Calculated properties

1. GeSiO4 [P6_3, #173], under 3 GPa: DFT-PBEsol calculated minimum direct band gap 4.405 eV
2. BiAsSe2Te, nanosheet: DFT-PBEsol calculated minimum direct band gap 1.221 eV
3. In4AlGa3P6As2 [Pm, #6], -1.6% (001) biaxial strain: HSE06@PBE calculated minimum direct band gap 0.864 eV
4. Rb2SnF6 [Fm-3m]: PBEsol+D3 calculated minimum direct band gap 5.229 eV